First-principles data

[r2SCAN+rVV10] H-terminated Ge(111) with one H per top-layer Ge atom, reaction Ge-H* + Si2Cl6 → Ge-Si(SiCl3)Cl2* + HCl (ligand exchange on a hydrogen-ended surface; SiCl3 = trichlorosilyl), lateral cell area of 1.25 nm²: H-Cl distance at the transition state (a bond that the reaction forms) = 1.74 Å, Si-Ge distance at the transition state (a bond that the reaction forms) = 2.90 Å, Ge-H distance at the transition state (a bond that the reaction breaks) = 1.91 Å, Si-Cl distance at the transition state (a bond that the reaction breaks) = 2.77 Å, lower bound on the transition state's imaginary frequency = 758 cm-1